| Crystal | Theory | Electron barrier from the first layer into the second [eV] | Hole barrier from the first layer into the second [eV] | Calculated first layer's gap [eV] | Calculated second layer's gap [eV] |
|---|---|---|---|---|---|
| In₀.₀₆₂₅Al₀.₉₃₇₅As₀.₅Sb₀.₅/GaAs₀.₃₇₅Sb₀.₆₂₅ interface, coherently strained to (001)-oriented InP | HSE06 with spin–orbit coupling | -0.357 | -0.551 | 1.56 | 0.648 |